## gaseous Ir(acac)(CO)2, name: (acetylacetonato)dicarbonyliridium
binary-encounter-Bethe (BEB) theory on G0W0 levels//ωB97X-D3(BJ) results
remark: not checked against measurements
k_ion (Maxwellian electrons, k_BT = 2 eV): 1e-15 m³/s
k_ion (Maxwellian electrons, k_BT = 3 eV): 6.7e-15 m³/s
k_ion (Maxwellian electrons, k_BT = 5 eV): 3.9e-14 m³/s
k_ion (Maxwellian electrons, k_BT = 10 eV): 1.9e-13 m³/s